DFT results

Formula, Space group, System, Functional, Remark, Result
ordered Hg0.5Zn0.5Se0.5Te0.5, Pmn2_1, "(010) face, 8.7 Å film", DFT (PBEsol), -, surface energy γ 0.18 J m-2
NaMg2InSe4, I-42m, "(100) face, 6.2 Å film", DFT (PBEsol), -, calculated lowest direct bandgap 1.441 eV
Nb2CrRuN2, P4mm, "(110) face, 8.5 Å film", BEEF-vdW, -, calculated electronic band gap 0.00 eV
PtAu3, I4/mmm, "(100) surface, 8.2 Å film", EAM (force field), -, surface energy γ 0.64 J m-2
Ba4CaAg, P4/mmm, "(110) face, 8.7 Å film", PET-OMAD-S (machine-learned potential), -, surface energy γ 0.29 J m-2
magnesium manganese(III) oxide, Fddd, "platinum incorporated on the manganese sublattice, 1 in 8", BLYP, -, net spin magnetization integrated over the cell 3 μ_B; largest local magnetic moment (spin contribution) 3.434 μ_B
ScNiGa2, Cmcm, "(001) surface, 9.6 Å film", DFT (PBEsol), -, DOS within ~0.2 eV of EF 0.598 states/eV per atom
Hf2ZnC, Cmcm, -, PET-MAD-S 1.6 (machine-learned potential), -, enthalpy of formation -0.72 eV atom⁻¹
Ti2Pt2NiCuAl2, P-4m2, "Ga substituting for Cu, 1 in 4", r2SCAN meta-GGA, -, DOS within ~0.4 eV of EF 0.545 states/eV per atom
K2NaBP2, C2/m, -, DFT (PBEsol), -, G_VRH 8.97 GPa; isotropic Young's modulus in the Voigt–Reuss–Hill (VRH) scheme 23.66 GPa; ν (Hill average) 0.319; vL (polycrystal) 4.297 km s⁻¹; S-wave velocity of the polycrystalline material 2.214 km s⁻¹; Debye temperature from elastic constants 248.2 K
Pt9CuSn2, P4/mmm, "iridium incorporated on the platinum sublattice (site 4 of 4), 1 in 18", r2SCAN meta-GGA, -, DOS within ~0.4 eV of EF 0.724 states/eV per atom
V2CrS6, C2/m, "two-dimensional structure, 1 layer", rVV10, -, enthalpy of formation -0.80 eV atom⁻¹
TaGa2Al, -, "slab model of the (100) surface, about 11 Å thick ({110} on the underlying tetragonal axes)", DFT (PBEsol), -, DOS within ~0.2 eV of EF 0.384 states/eV per atom
Sr3NiAg, C2/m, -, DFT (PBEsol), -, calculated electronic band gap 0.00 eV
CdIn2GeN4, I-42m, "neutral germanium vacancy, 32-atom cell", DFT-LDA, -, net spin magnetization integrated over the cell 3.926 μ_B; largest local magnetic moment (spin contribution) 0.820 μ_B
NiPtBi2O8, P2/m, "antimony incorporated on the bismuth sublattice, 1 in 4", DFT-LDA, -, DOS within ~0.4 eV of EF 0.366 states/eV per atom; degree of spin polarisation around EF -25.13 %; net spin magnetization integrated over the cell 3.354 μ_B; largest local magnetic moment (spin contribution) 1.283 μ_B
ZnAl3, P4/mmm, -, LDA (VWN), -, DOS within ~0.2 eV of EF 0.402 states/eV per atom
Zr3Fe2Ir, P4/mmm, -, HSE06 hybrid DFT, -, calculated electronic band gap 0.00 eV
YSc4Pd5, P4/mmm, -, PET-OMAD-S (machine-learned potential), -, bulk elastic modulus 108 GPa
Al6C3N2, R-3m, "tellurium incorporated on the nitrogen sublattice, 1 in 8", DFT (PBEsol), -, calculated gap between the highest occupied and lowest unoccupied levels 0.000 eV
TaW3, Immm, "(010) face, 9.0 Å film", HISS+SOC, -, DOS within ~0.2 eV of EF 0.455 states/eV per atom
Cs2MgPb, Cmcm, "neutral lead-on-magnesium antisite, 32-atom cell, from the pure elements", DFT (PBEsol), -, formation energy 0.12 eV
LaAsS, Pnma, "neutral arsenic-on-sulfur antisite, 48-atom cell", HSE06 hybrid DFT, -, net spin magnetization integrated over the cell 1 μ_B; largest local magnetic moment (spin contribution) 0.285 μ_B
ordered In0.4Ga0.4Al0.2As, I-4m2, "neutral gallium vacancy, 30-atom cell, from the pure elements", DFT (PBEsol), -, formation energy 3.36 eV
Fe4Co, P-3m1, "nickel incorporated on the iron sublattice (site 3 of 4), 4.17% Ni", DFT (PBEsol), -, DOS within ~0.4 eV of EF 1.465 states/eV per atom
CoNi5, P4/mmm, "(101) face, 4.8 Å film", r2SCAN meta-GGA, -, ⟨dNN⟩ 2.384 Å; z_max − z_min of the slab's atomic positions 3.922 Å; minimum atomic pair distance r_min 2.332 Å
VCo2Ga, Fm-3m, "Zn substituting for Co, 1 in 16", DFT (PBEsol), -, DOS within ~0.4 eV of EF 0.736 states/eV per atom; degree of spin polarisation around EF 34.12 %; net spin magnetization integrated over the cell 14.97 μ_B; largest local magnetic moment (spin contribution) 1.006 μ_B
GaGe2Sb, I-42d, -, PET-OMat-S (machine-learned potential), -, G_VRH 27.87 GPa; isotropic Young's modulus in the Voigt–Reuss–Hill (VRH) scheme 69.38 GPa; single-crystal elastic constant C11 70.60 GPa; single-crystal elastic constant C12 32.25 GPa; single-crystal elastic constant C13 32.48 GPa; single-crystal elastic constant C33 71.87 GPa
NbWMo14, P4/mmm, "neutral hydrogen interstitial, 32-atom cell, from the pure elements", MACE-MPA-0 (machine-learned potential), -, formation energy 0.40 eV
Cs2Mn3Te4, Ibam, "neutral tellurium vacancy, 36-atom cell", LC-ωPBE, not the ground state, calculated width of the largest electronic gap close to EF 5.954 eV; calculated gap between the highest occupied and lowest unoccupied levels 5.954 eV; net spin magnetization integrated over the cell 60 μ_B; largest local magnetic moment (spin contribution) 4.730 μ_B
Au5Ag2, C2/c, "(001) surface, 7.5 Å film", DFT (PBEsol), -, workfunction 4.81 eV
TaNb5Mo6, Immm, "(001) face, 6.8 Å film", r2SCAN meta-GGA, -, DOS within ~0.2 eV of EF 1.108 states/eV per atom